First-principles data

HSE gives Cl substituting for O (site 3 of 3) in Ta2O5 (Pmmn) (5% Cl) a calculated widest gap near the Fermi level of 3.390 eV and a calculated gap between filled and empty levels of 0.000 eV. As measured, Ta2O5 (phase not stated) has a band gap of 4.0 eV (n-type). r²SCAN predicts that the (11-20) surface of ordered In0.8Al0.2P0.2As0.8 (R3m) (6.4 Å thick film) (remark: doubtful: it includes the strain energy of another functional's geometry) has a surface energy of 0.67 J/m2. BLYP gives the (0001) surface of A-type O3Y2 (11.6 Å thick film) an ionization potential of 5.99 eV. GGA-PBE predicts that InN3Sc2 (I4/mmm) has a lattice constant a of 3.232 Å, a lattice constant c of 13.82 Å, a density of 5.676 g/cm³, a mean distance to the nearest neighbour of 2.233 Å and a mean distance from In to its 6 nearest neighbours of 2.316 Å. GGA-PBEsol gives the (001) surface of Cu (Fm-3m) (7.1 Å film) a mean distance to the nearest neighbour of 2.498 Å, a distance between the film's outermost nuclei of 5.294 Å and a shortest distance between two atoms of 2.498 Å. AM05 predicts that AlGeRu2 (P4/mmm) has a shear modulus (Hill average) of 116.3 GPa, a Young's modulus (Hill average) of 300.5 GPa, a Poisson's ratio (Hill average) of 0.292, a longitudinal speed of sound in a polycrystal of 6.447 km/s, a transverse speed of sound in a polycrystal of 3.496 km/s and an elastic Debye temperature of 491.9 K. PBE0@PBE gives the (100) surface of CLi2N2 (I4/mmm) (7.4 Å thick film) an electron affinity of 0.86 eV. GGA-PBE gives a neutral Ge vacancy defect (next to 4 Ge) in ordered Ge0.75Sn0.25 (P-4m2) (32-atom supercell, Sn-rich conditions) a formation energy of 2.25 eV. PET-OMat-S (machine-learned potential) gives Li4Fe4P2SbAs (I4mm) a formation energy of -0.46 eV/atom. GGA-PBE gives the (010) surface of WMo (Cmmm) (4.5 Å film) a work function of 4.48 eV. GGA-PBEsol predicts that a neutral N vacancy (site 2 of 3) in W4MoN5 (P-6m2) (40-atom cell) has a density of states within about 0.4 eV of the Fermi level of 0.463 states/eV per atom. SevenNet-0 (machine-learned potential) predicts that InBiF4 (P21) (remark: doubtful: it relaxed to a cell whose proportions differ from the given one's by over 8%) has a highest zone-centre vibration of the computed cell of 419.0 cm⁻¹.